DFT results

[r2SCAN on HSE06 geometries] monoclinic HfO2 [P21/c], Sc on Hf's site next to a vacancy of O, charge 0, spin 1/2, on the O site with 3 Hf at a mean 2.08 Å, about C1 symmetry, nucleus: Sc with 6 O at 2.05 to 2.23 Å, part of the defect, 4.1 Å from the atom with the most spin (remark: not checked against measurements): quadrupole coupling eQVzz/h of ⁴⁵Sc = -29.2 MHz
[PBEsol on HSE06 geometries] MgO, scandium-vacancy pair (Sc(Mg)–V(Mg)), charge 0, spin 1/2, about Cs symmetry, nucleus: Sc with 6 O at 2.03 to 2.18 Å, part of the defect, 4.59 Å from the atom with the most spin (remark: not checked against measurements; HSE06, which gave the structure, may spread the hole too far): quadrupole coupling eQVzz/h of ⁴⁵Sc = 8.78 MHz